- TiNbCo10 [C2/m, #12]: SOGGA11 (remark: doubtful: it includes the strain energy of another functional's geometry) energy of mixing ΔE_mix (reference states: TiCo5 and NbCo5, both in space group Cmmm) -2.877 meV/atom